First-principles data

| compound | symmetry | theory | S$_1$ exciton binding energy (BSE) [eV] | singlet–triplet energy gap ΔE$_{ST}$ [meV] |
|---|---|---|---|---|
| rhombohedral AgCaF$_3$ | No. 161 | the Bethe-Salpeter equation (on r2SCAN's bands) | 1.760 | 425.4 |